First-principles data

At the r2SCAN+rVV10 level, InGeSiP (R3m) shows a heat of formation of -0.15 eV per atom.
According to r2SCAN, YV(BO<sub>3</sub>)<sub>2</sub> (R-3) has a heat of formation of -2.99 eV per atom.
At the r2SCAN level, VCrAl<sub>2</sub> (Fm-3m) shows a heat of formation of -0.27 eV per atom.
At the r2SCAN level, ScGaTi<sub>2</sub>TaSbO<sub>12</sub> (Cm) shows a heat of formation of -2.83 eV per atom.
At the HSE06 level, AcBiO<sub>4</sub> (Cmc2<sub>1</sub>) shows a heat of formation of -1.96 eV per atom.
According to r2SCAN, Ag<sub>2</sub>CuF<sub>8</sub> (P2<sub>1</sub>/c) has a heat of formation of -1.36 eV per atom.
At the r2SCAN level, Li2Cu5S5 (P63/mmc) shows a heat of formation of -0.55 eV per atom.
According to r2SCAN, ordered Cu<sub>2</sub>Cd<sub>0.5</sub>Zn<sub>0.5</sub>O<sub>4</sub> (I-4m2) has a heat of formation of -0.84 eV per atom.